{"formula": "a-InGaZnO4 obtained at a quenching rate of 270 K ps⁻¹", "case": "O atom (bonded to 2 Ga and 1 Zn at 1.83 to 2.03 Å), defect-free, melt-quenched sample 8", "xc": "r²SCAN", "remark": "such values missed their lab check; a learned potential made the glass", "quadrupole coupling C_Q of ¹⁷O [MHz]": 4.25, "field-gradient asymmetry η": 0.71}